According to GGA-PBEsol, RbNaZnSe2 [I-4m2] has a c$_{13}$ of 12.48 GPa, a c$_{33}$ of 35.20 GPa, a c$_{44}$ of 8.05 GPa, a Poisson's ratio ν$_{H}$ in the Hill approximation of 0.282, a v$_{L}$ (polycrystal) of 3.103 km/s and a transverse elastic wave velocity in the polycrystal of 1.708 km/s.

According to LDA, Hf3Zn2In [P4/mmm] has an electronic DOS in a window of about ±0.2 eV centered on the Fermi energy of 0.770 states/eV per atom.